Formula & Symmetry & System & Functional & Result \\
\hline
Sn$_{2}$Pd$_{2}$TaSc & Pmn2$_{1}$, No. 31 & - & DFT-HSE06 & calculated least direct gap 0.69 eV; calculated band gap with spin-orbit coupling 0.54 eV; calculated least direct gap with spin-orbit coupling 0.69 eV \\
Sc5P3 & P63/mcm & - & DFT-r2SCAN & mean Bader charge (Sc) 1.35 e; mean Bader charge (P) -2.15 e \\
TiIr2 & Cmmm & - & DFT-r2SCAN & field gradient Vzz (Ti) -0.62 ×10²¹ V/m²; field gradient's asymmetry (Ti) 0.77; quadrupole coupling size (Ti) 3.68 MHz; highest NQR line (Ti) 0.738 MHz \\
AuPtCa$_{2}$ & Fm$\bar{3}$m, No. 225 & - & DFT-r2SCAN & unscreened plasma energy of free electrons 5.99 eV; lowest plasmon 5.69 eV; plasmonic quality −ε1/ε2 at 633 nm 0.53; sunlight absorbed by an opaque piece 37 %; daylight through a 10 nm film 31 %; mean interband ε2 from 800 to 2500 nm 5.6 \\
Co$_{7}$Ti$_{4}$Si$_{6}$ & Im$\bar{3}$m, No. 229 & - & DFT-r2SCAN & nearest neighbours (Co–Si) 2.30 Å; nearest neighbours (Ti–Co) 2.63 Å \\
AlAgSiSe$_{4}$ & I$\bar{4}$, No. 82 & - & r2SCAN+rVV10 & energy of formation -0.6 eV per atom \\
C12H16CuN4O4 & P21/c & - & r2SCAN+rVV10 & mean Bader basin volume (N) 12.2 Å³; mean Bader basin volume (H) 6.3 Å³; mean Bader basin volume (Cu) 9.7 Å³; mean Bader basin volume (C) 9.1 Å³; mean Bader basin volume (O) 15.7 Å³ \\
AuRh$_{2}$Ta & P4/mmm, No. 123 & - & DFT-r2SCAN & shear modulus 122 GPa; Young's modulus 316 GPa; Poisson ratio 0.30; density 15.9 g/cm³; hydrostatic bulk modulus 258 GPa; universal anisotropy index 0.39 \\
FeMnV$_{6}$ & P4/mmm, No. 123 & - & DFT-r2SCAN & Curie temperature 680 K; mean field temperature 1040 K; Curie Weiss temperature -1720 K; magnon bandwidth 461 meV \\
GdNa$_{2}$IO$_{6}$ & P2$_{1}$/c, No. 14 & 155Gd Mössbauer spectroscopy & DFT-r2SCAN & isomer shift against a source in SmPd3 (Gd) 0.52 mm/s; quadrupole coupling (Gd) 1.99 mm/s; field gradient Vzz (Gd) 4.53 ×10²¹ V/m²; field gradient's asymmetry (Gd) 0.95 \\
Be$_{2}$BaN$_{2}$ & I4/mcm, No. 140 & - & DFT-r2SCAN & quadrupole coupling size (Be) 1.61 MHz; highest NQR line (Be) 0.805 MHz; field gradient Vzz (N) 3.39 ×10²¹ V/m²; field gradient's asymmetry (N) 0.45; quadrupole coupling size (N) 1.68 MHz; highest NQR line (N) 1.45 MHz \\
Zn$_{3}$Sr & Pnma, No. 62 & - & DFT-r2SCAN & states at the Fermi level 0.49 per eV per atom \\
ordered CuSn$_{0.5}$Si$_{0.5}$As$_{2}$ & I$\bar{4}$, No. 82 & - & DFT-r2SCAN & energy of formation 0.0 eV per atom \\
SnIn$_{3}$Na$_{3}$O$_{8}$ & R$\bar{3}$m, No. 166 & - & DFT-r2SCAN & field gradient Vzz (Na) -0.54 ×10²¹ V/m²; field gradient's asymmetry (Na) 0.50; quadrupole coupling size (Na) 1.37 MHz; highest NQR line (Na) 0.711 MHz; field gradient Vzz (In) 7.13 ×10²¹ V/m²; field gradient's asymmetry (In) 0.06 \\
W$_{2}$BiEuO$_{9}$ & Pnma, No. 62 & - & DFT-r2SCAN & hole mass (along c) 2.7 m_e; hole mass (along b) 3.6 m_e \\
VGaZnO$_{4}$ & C2/m, No. 12 & - & DFT-HSE06 & calculated band gap 2.8 eV \\
AlAuHo & Pnma, No. 62 & - & DFT-r2SCAN & resistivity times mean free path along worst axis 30.7 ×10⁻¹⁶ Ω m² \\
Ca3Cu2Ga4 & C2/m & - & DFT-r2SCAN & permittivity at 633 nm (ε1) -12; permittivity at 633 nm (ε2) 20 \\
PdBa$_{6}$S$_{5}$ & C2/m, No. 12 & - & DFT-HSE06 & calculated least direct gap 2.22 eV; calculated band gap with spin-orbit coupling 2.11 eV \\
Fe$_{4}$ScY & F$\bar{4}$3m, No. 216 & - & DFT-r2SCAN & absorption of a small sphere in water (400 to 700 nm) 15 μm²/μm³; absorption of a small sphere in water (700 to 1350 nm) 4.6 μm²/μm³ \\
AlNbTa$_{2}$ & P4/mmm, No. 123 & - & DFT-r2SCAN & colour CIELAB (L*) 81; colour CIELAB (a*) -1; colour CIELAB (b*) 0.00; colour CIELAB (C*) 1 \\
V$_{3}$TiGaSe$_{8}$ & R3m, No. 160 & - & DFT-r2SCAN & Curie temperature 91 K; mean field temperature 816 K; Curie Weiss temperature 816 K; magnon bandwidth 316 meV \\
CoCu$_{2}$Te$_{3}$ & C2/m, No. 12 & - & DFT-r2SCAN & permittivity at 633 nm (ε1) 0.78; permittivity at 633 nm (ε2) 14 \\
Co$_{3}$SnP$_{4}$O$_{16}$ & Pm, No. 6 & - & r2SCAN+U shifted to the HSE06 gap & refractive index at long wavelengths 1.92; electronic permittivity 3.68; refractive index at 589 nm 2.12; birefringence at long wavelengths 0.160; birefringence at 589 nm 0.301; onset of direct absorption at 1 per μm 1.74 eV \\